Calculated properties

compound; symmetry; system; theory; remark; net moment [μB/atom]
Fe3 Mn2 Pd3; Pmmm, #47; biaxially strained by +0.8% in the (001) plane; PBEsol; not the ground state; 2.07